According to r2SCAN meta-GGA, the 119Sn Mössbauer spectrum of Ba2Mg3ZnSn4 [P-4m2] has an average isomer shift relative to CaSnO3 or SnO2 of 2.03 mm/s.
According to r2SCAN meta-GGA, the Mössbauer signal from 119Sn nuclei in intermetallic CaPd4Sn6 [I-42m] has an average isomer shift relative to CaSnO3 or SnO2 of 2.14 mm/s.
At the r2SCAN meta-GGA level, the Mössbauer signal from 119Sn nuclei in intermetallic Nb12RuSn3 [Pmmm] shows an average isomer shift relative to CaSnO3 or SnO2 of 1.42 mm/s.
At the r2SCAN meta-GGA level, the 119Sn Mössbauer spectrum of La3NiSn2 [Pnma] shows an average isomer shift relative to CaSnO3 or SnO2 of 1.84 mm/s.
According to r2SCAN meta-GGA, the Mössbauer signal from 119Sn nuclei in intermetallic In7Sn4Bi [C2/m] has an average isomer shift relative to CaSnO3 or SnO2 of 2.52 mm/s.
At the r2SCAN meta-GGA level, the Mössbauer signal from 119Sn nuclei in barium tin oxide (BaSn2O3) [C2] shows an average isomer shift relative to CaSnO3 or SnO2 of 2.28 mm/s.
According to r2SCAN meta-GGA, the Mössbauer signal from 119Sn nuclei in cerium tin silicide (Ce4Sn3Si) [Pm] has an average isomer shift relative to CaSnO3 or SnO2 of 1.94 mm/s.
According to r2SCAN meta-GGA, the 119Sn Mössbauer spectrum of ScTi6Sn4 [R-3m] has an average isomer shift relative to CaSnO3 or SnO2 of 1.70 mm/s.
At the r2SCAN meta-GGA level, the Mössbauer signal from 119Sn nuclei in palladium tin telluride (Pd12Sn3Te) [P4/mmm] shows an average isomer shift relative to CaSnO3 or SnO2 of 1.68 mm/s.
At the r2SCAN meta-GGA level, the 119Sn Mössbauer spectrum of LaCuSn2 [Cmcm] shows an average isomer shift relative to CaSnO3 or SnO2 of 1.89 mm/s.
According to r2SCAN meta-GGA, the Mössbauer signal from 119Sn nuclei in intermetallic NbVIr2Sn2 [Pm] has an average isomer shift relative to CaSnO3 or SnO2 of 1.38 mm/s.
At the r2SCAN meta-GGA level, the 119Sn Mössbauer spectrum of Mg3In6Sn2 [P1] shows an average isomer shift relative to CaSnO3 or SnO2 of 2.52 mm/s.